Within r2SCAN, Nd3Pd6Sb5 (Pmmn) is found to have a volume of 21.8 Å³/atom.
Pd3Ag8 (C2/m) was studied in r2SCAN, where its density equals 10.79 g/cm³, its energy above competing phases equals 0 meV/atom, its cohesive energy equals 3.27 eV/atom and its states at Fermi level equals 0.24 per eV per atom.
Heusler Co₂TiGe was studied in r2SCAN, where its ratio of the second-greatest to the greatest of the three principal plasma energies equals 1, its share of sunlight that a flat surface absorbs equals 52 %, its transmittance of daylight through a film 10 nm thick equals 17 %, its plasmonic quality −ε1/ε2 at 633 nm equals 0.00, its reflectance at 633 nm equals 47 % and its contrast of the reflectance between polarisations at 633 nm equals 0 points.
Sc7Si2Te2 (Imm2) was studied in r2SCAN+rVV10, where its shear modulus equals 44 GPa and its Young's modulus equals 112 GPa.
Within r2SCAN+rVV10, BiScTe₃ (P2/m) (temperature: 300) is found to have a lattice thermal conductivity in its best direction at 300 K by the Boltzmann equation in r2SCAN of 3.08 W/(m K), a mean lattice thermal conductivity with one isotope of each element at 300 K by the Boltzmann equation in r2SCAN of 2.30 W/(m K), a share of the heat-carrying phonons' scattering that is by four-phonon collisions at 300 K by the Boltzmann equation in r2SCAN of 6.6 %, a free path beyond which half of the heat is carried at 300 K by the Boltzmann equation in r2SCAN of 55.9 nm, a lattice thermal conductivity along a at 300 K by the Boltzmann equation in r2SCAN of 2.96 W/(m K) and a lattice thermal conductivity along b at 300 K by the Boltzmann equation in r2SCAN of 3.08 W/(m K).
Ba₂Tl₃Sn (Cm) was studied in r2SCAN, where its width of the hyperbolic range of photon energy equals 0.00 eV, its chroma C* equals 2, its lightness L* equals 80, its redness a* equals 0.00, its yellowness b* equals -2 and its least plasma energy over polarisations equals 2.29 eV.
BaTa2O6 (P-31m) was studied in HSE06, where its computed band gap equals 5.99 eV. Experiment gives BaTa2O6 (orthorhombic) a band gap of 4.1 eV.
Ag₂ZnGeS₄ (Pc) was studied in HSE06, where its computed least direct gap equals 2.28 eV and its computed band gap with spin-orbit coupling equals 2.27 eV. In the lab, Ag2ZnGeS4 (phase not stated) shows a band gap of 2.5 eV (powder). In the lab, Ag2ZnGeS4 (tetragonal, I-42m) shows a band gap of 2.5 eV.
wurtzite boron phosphide was studied in G0W0 from r2SCAN, where its computed least direct gap by G0W0 with spin-orbit coupling equals 3.80 eV and its computed excess of the least direct gap over the band gap by G0W0 with spin-orbit coupling equals 1.89 eV.
Sc₃InS₆ (C2/c) (temperature: 300) was studied in r2SCAN+rVV10, where its lattice thermal conductivity in its best direction at 300 K by the Boltzmann equation in r2SCAN equals 2.76 W/(m K), its mean lattice thermal conductivity with one isotope of each element at 300 K by the Boltzmann equation in r2SCAN equals 2.54 W/(m K), its share of the heat-carrying phonons' scattering that is by four-phonon collisions at 300 K by the Boltzmann equation in r2SCAN equals 6.7 %, its free path beyond which half of the heat is carried at 300 K by the Boltzmann equation in r2SCAN equals 39.3 nm, its lattice thermal conductivity along a at 300 K by the Boltzmann equation in r2SCAN equals 2.40 W/(m K) and its lattice thermal conductivity along b at 300 K by the Boltzmann equation in r2SCAN equals 2.51 W/(m K).
Within r2SCANh, luzonite-type InGa3P4 (P-43m) is found to have an energy of formation of -0.49 eV/atom.
Within r2SCAN, HfZrC₂ (P4/mmm) is found to have a shear modulus of 184 GPa and a Young's modulus of 439 GPa.